compound, symmetry, system, theory, remark, result
B2 NiMn, -, "Co_Mn, on 1 of 16 sublattice sites", PBEsol+DMFT, -, maximum dynamically screened moment of a d shell in the paramagnetic state 3.636 μ_B; max. instantaneous d moment 3.768 μ_B
211 MAX phase Ta₂AlC, -, "Fe_Al, on 1 of 8 sublattice sites", PBEsol+DMFT, -, maximum dynamically screened moment of a d shell in the paramagnetic state 2.324 μ_B; max. instantaneous d moment 2.619 μ_B
Hf₅TiN₆, "P2/m, monoclinic", -, PBEsol+DMFT, -, maximum dynamically screened moment of a d shell in the paramagnetic state 0.163 μ_B; max. instantaneous d moment 1.458 μ_B
LiCrGe2O6, C2/c, "(001) surface, 5.1 Å film", PBEsol+DMFT, -, maximum dynamically screened moment of a d shell in the paramagnetic state 2.894 μ_B; max. instantaneous d moment 3.026 μ_B
Hf₄Zr₂TiN₇, "R3m, rhombohedral", -, PBEsol+DMFT, -, maximum dynamically screened moment of a d shell in the paramagnetic state 0.109 μ_B; max. instantaneous d moment 1.430 μ_B
Sn₂TiO₄, "P4₂/mbc, tetragonal", "Fe_Sn, on 1 of 8 sublattice sites", PBEsol+DMFT, -, maximum dynamically screened moment of a d shell in the paramagnetic state 3.831 μ_B; max. instantaneous d moment 3.863 μ_B
ordered W₀.₅Mo₀.₅Ge₂, "P4/mmm, tetragonal", -, PBEsol+DMFT, -, maximum dynamically screened moment of a d shell in the paramagnetic state 0.019 μ_B; max. instantaneous d moment 1.710 μ_B; QP mass enhancement 1.039
L10 NiPt, -, -, PBEsol+DMFT, -, maximum dynamically screened moment of a d shell in the paramagnetic state 0.309 μ_B; max. instantaneous d moment 1.061 μ_B
NiCu₃Ru₅, "Imm2, orthorhombic", -, PBEsol+DMFT, -, maximum dynamically screened moment of a d shell in the paramagnetic state 0.200 μ_B; max. instantaneous d moment 1.591 μ_B; QP mass enhancement 1.305
Hf3Zr4TiN8, P3m1, -, PBEsol+DMFT, -, maximum dynamically screened moment of a d shell in the paramagnetic state 0.062 μ_B; max. instantaneous d moment 1.396 μ_B
Mn₃SnN, "Pm3̄m, cubic", "C_N, on 1 of 7 sublattice sites", PBEsol+DMFT, -, maximum dynamically screened moment of a d shell in the paramagnetic state 1.372 μ_B; max. instantaneous d moment 2.356 μ_B
V₃Te, "Pm3̄n, cubic", -, PBEsol+DMFT, -, maximum dynamically screened moment of a d shell in the paramagnetic state 0.172 μ_B; max. instantaneous d moment 1.904 μ_B; QP mass enhancement 1.285
2H-VSe₂, "P6₃/mmc, hexagonal", "Oᵢ⁰, calculated in a cell of 24 atoms", PBEsol+DMFT, -, maximum dynamically screened moment of a d shell in the paramagnetic state 0.822 μ_B; max. instantaneous d moment 1.947 μ_B
KFeAs, "P4/nmm, tetragonal", "(100) face, 5.8 Å slab", PBEsol+DMFT, -, maximum dynamically screened moment of a d shell in the paramagnetic state 2.066 μ_B; max. instantaneous d moment 2.435 μ_B
Ti8Al2C3N3, P3m1, "O substituting for N (site 2 of 3), 11.1% O", PBEsol+DMFT, -, maximum dynamically screened moment of a d shell in the paramagnetic state 0.115 μ_B; max. instantaneous d moment 1.555 μ_B
Fe₄CoAl₂, "R3̄m, rhombohedral", "Fe_Co⁰, calculated in a cell of 28 atoms", PBEsol+DMFT, -, maximum dynamically screened moment of a d shell in the paramagnetic state 1.826 μ_B; max. instantaneous d moment 2.338 μ_B
Mg2RuFeO6, R3, -, PBEsol+DMFT, -, maximum dynamically screened moment of a d shell in the paramagnetic state 4.591 μ_B; max. instantaneous d moment 4.633 μ_B
Mg₂FeGa₃, "Cmcm, orthorhombic", "(010) face, 8.5 Å slab", PBEsol+DMFT, -, maximum dynamically screened moment of a d shell in the paramagnetic state 2.043 μ_B; max. instantaneous d moment 2.391 μ_B
PtAu₂Zn, "I4̄m2, tetragonal", "Mn_Pt, on 1 of 8 sublattice sites", PBEsol+DMFT, -, maximum dynamically screened moment of a d shell in the paramagnetic state 3.698 μ_B; max. instantaneous d moment 3.792 μ_B
MnFe2Co2, P3m1, "Al substituting for Co (site 4 of 4), 25% Al", PBEsol+DMFT, -, maximum dynamically screened moment of a d shell in the paramagnetic state 1.035 μ_B; max. instantaneous d moment 2.158 μ_B
CaCuF₅, "C2/c, monoclinic", -, PBEsol+DMFT, not the ground state, maximum dynamically screened moment of a d shell in the paramagnetic state 1.801 μ_B; max. instantaneous d moment 1.847 μ_B
BaMnRhP₂, "I4̄m2, tetragonal", -, PBEsol+DMFT, -, maximum dynamically screened moment of a d shell in the paramagnetic state 0.639 μ_B; max. instantaneous d moment 2.089 μ_B
MoSi2-type Au₂Al, "I4/mmm, tetragonal", "Mo_Al, on 1 of 9 sublattice sites", PBEsol+DMFT, -, maximum dynamically screened moment of a d shell in the paramagnetic state 0.842 μ_B; max. instantaneous d moment 1.994 μ_B
Mg₂Y₃CrS₈, "R3̄m, rhombohedral", "Br_S (next to 1 Mg and 3 Y), on 1 of 16 sublattice sites", PBEsol+DMFT, -, maximum dynamically screened moment of a d shell in the paramagnetic state 3.945 μ_B; max. instantaneous d moment 4.052 μ_B